Calculated properties

methylated a-SiO₂ representing SiOCH, with surface densities of 2.8 nm⁻² for Si-CH₃ and 1.4 nm⁻² for OH, reaction O-H* + CCTBA → O-Co2(CO)6(C6H10·H)* (CCTBA = dicobalt hexacarbonyl tert-butylacetylene), simulation cell cross-section 1.45 nm² | optB88-vdW//r²SCAN+rVV10 (remark: not checked against measurements; one patch of a glass that a learned potential made; the slab may have a lower form) | reaction energy (from the separated reactants to the adsorbed products): -0.06 eV